Formula, Case, Theory, Remark, Lower limit of log10 of the uptake rate on TiN(100) over that on SiO2 (150 °C), Upper limit of log10 of the uptake rate on TiN(100) over that on SiO2 (150 °C)
uncovered TiN(100) compared with amorphous SiO2 having an OH density of 4.1 nm⁻², "initial uptake of bis(tert-butylimido)bis(dimethylamido)molybdenum after the inhibitor trimethoxy(propyl)silane (100 Pa; a layer with a one-molecule gap in each cell wherever it stays), under 10 Pa of precursor", transition-state theory on optB88-vdW//r²SCAN+rVV10 (no better than guessing on published processes), "r2SCAN+rVV10 missed its lab check on sticking probabilities; first steps on ideal surfaces, not a film's selectivity; one patch of a glass that a learned potential made; the limits are for a further step that takes 1 s or no time; the slab has a lower form; this approach missed its lab check on selectivity; uptake on SiO2 may be too high; uptake on TiN(100) may be too high", -18.6, -9.5